trigonal As2CaO6 (space group P-31m)
functional: r2SCAN+rVV10, averaged at 300 K
mean hole mass: 5.65 mₑ

rhombohedral La2MgNiO6 (space group R-3)
functional: r2SCAN+U+rVV10, without spin-orbit coupling, averaged at 300 K, over all directions
mean hole mass: 2.75 mₑ

tetragonal BeCN2 (space group I-4m2)
functional: r2SCAN, without spin-orbit coupling, averaged at 300 K, over all directions
mean hole mass: 0.82 mₑ

trigonal lithium fluorosilicate (space group P321)
functional: r2SCAN+rVV10, averaged at 300 K
mean hole mass: 18.31 mₑ

monoclinic CdMg2Se3 (space group Cc)
functional: r2SCAN+rVV10, averaged at 300 K
mean hole mass: 1.16 mₑ

scheelite-type BaWO4 (space group I41/a)
functional: r2SCAN+rVV10, averaged at 300 K
mean hole mass: 4.29 mₑ

orthorhombic CGa3N3Si (space group Pmn2_1)
functional: r2SCAN+rVV10, without spin-orbit coupling, averaged at 300 K, over all directions
mean hole mass: 1.01 mₑ

monoclinic Ho5O12V2 (space group C2/m)
functional: r2SCAN+rVV10, without spin-orbit coupling, averaged at 300 K, over all directions
mean hole mass: 2.40 mₑ

NaInGeSe4 (space group P21/c)
functional: r2SCAN+rVV10, without spin-orbit coupling, averaged at 300 K, over all directions
mean hole mass: 2.52 mₑ

orthorhombic Dy2S2Te (space group Immm)
functional: r2SCAN, without spin-orbit coupling, averaged at 300 K, over all directions
mean hole mass: 0.58 mₑ

ZnSe (space group P63mc)
functional: r2SCAN+rVV10, averaged at 300 K
mean hole mass: 0.98 mₑ
experiment: ZnSe (phase not stated): hole mass = 0.6 m_e (300 K, zincblende and wurtzite not distinguished)

spinel ZnGa2O4 (space group Fd-3m)
functional: r2SCAN, without spin-orbit coupling, averaged at 300 K, over all directions
mean hole mass: 2.07 mₑ

rock-salt calcia
functional: r2SCAN, without spin-orbit coupling, averaged at 300 K, over all directions
mean hole mass: 1.41 mₑ

perovskite sodium trifluorozincate
functional: r2SCAN+rVV10, averaged at 300 K
mean hole mass: 1.92 mₑ

orthorhombic O4S3Sc4 (space group Amm2)
functional: r2SCAN+rVV10, without spin-orbit coupling, averaged at 300 K, over all directions
mean hole mass: 0.71 mₑ

orthorhombic Ca2CdS3 (space group Fdd2)
functional: r2SCAN, averaged at 300 K, over all directions
mean hole mass: 6.86 mₑ